With r2SCAN+U, we obtain for RbFeO2 (R-3c) a net magnetization of 0.00 Bohr magnetons per atom.
With DFT-r2SCAN, we obtain for Ac2BaO4 (P6_3/mmc) a net magnetization of 0.00 Bohr magnetons per atom.
With DFT-r2SCAN, we obtain for ZnPt2Li (I4/mmm) a net magnetization of 0.00 Bohr magnetons per atom.
With DFT-r2SCAN, we obtain for Al2V5C3 (R-3m) a net magnetization of 0.00 Bohr magnetons per atom.
With DFT-r2SCAN, we obtain for NiAgCs3O3 (I4mm) a net magnetization of 0.00 Bohr magnetons per atom.
With HSEsol, we obtain for PtCs2Sb2 (Cmcm) a net magnetization of 0.13 Bohr magnetons per atom.
Calculations on ZrFe3Sr4O12 (Im-3) with DFT-PBE yield a net magnetization of 0.60 Bohr magnetons per atom.
With DFT-r2SCAN, we obtain for TlGa2F7 (I4/mmm) a net magnetization of 0.00 Bohr magnetons per atom.
With DFT-r2SCAN, we obtain for Nb3Ba2RbO10 (Cm) a net magnetization of 0.00 Bohr magnetons per atom.
Calculations on CoTl8O (C2/m) with DFT-r2SCAN yield a net magnetization of 0.00 Bohr magnetons per atom.
Calculations on GaPt2Sc (Pnma) with DFT-r2SCAN yield a net magnetization of 0.00 Bohr magnetons per atom.
Calculations on GaMnBi2O6 (Cm) with r2SCAN+rVV10 yield a net magnetization of 0.40 Bohr magnetons per atom.
With DFT-r2SCAN, we obtain for TaYCa2O6 (P2_1/c) a net magnetization of 0.00 Bohr magnetons per atom.
With DFT-PBE, we obtain for Pb3BrF5 (P2_1/m) a net magnetization of 0.00 Bohr magnetons per atom.
With DFT-r2SCAN, we obtain for K3Cu3FeF12 (R-3) a net magnetization of 0.00 Bohr magnetons per atom.
With DFT-r2SCAN, we obtain for Pd2HgF6 (R3) a net magnetization of 0.00 Bohr magnetons per atom.
Calculations on Al2SrSe4 (I422) with r2SCAN+rVV10 yield a net magnetization of 0.00 Bohr magnetons per atom.
Calculations on aluminum phosphate (AlPO4) (Amm2) with DFT-PBE yield a net magnetization of 0.00 Bohr magnetons per atom.
With DFT-r2SCAN, we obtain for manganese gallium nitride (Mn3GaN) (Pm-3m) a net magnetization of 0.69 Bohr magnetons per atom.
Calculations on Cs2BaP2O7 (R-3m) with DFT-HSE06 yield a net magnetization of 0.00 Bohr magnetons per atom.
With r2SCAN+rVV10, we obtain for CuAgK2O4 (Pmmm) a net magnetization of 0.00 Bohr magnetons per atom.
With DFT-PBE, we obtain for Pt3UB2 (P6/mmm) a net magnetization of 0.52 Bohr magnetons per atom.
With HSEsol, we obtain for ThCuKS3 (Cmcm) a net magnetization of 0.00 Bohr magnetons per atom.
Calculations on lithium metaborate (LiBO2) (P-4m2) with DFT-r2SCAN yield a net magnetization of 0.00 Bohr magnetons per atom.